Compound; System; Theory; Remark; Fundamental frequency in the Morse oscillator model [cm^-1]
Q³ α-cristobalite SiO2(101) surface (4.9 SiOH nm⁻²); band of the O-H stretch of hydrogen-bonded OH bonded to Si (one mode per cell) at the reacting site before the step O-MoOCl3* + H → O-MoOCl2* + HCl (earlier: MoOCl4 binds at O-H and loses Cl as HCl), 1.6 nm² surface cell; r2SCAN+rVV10; "such values missed their lab check in r2SCAN+rVV10; rough for a hydrogen-bonded group"; 3460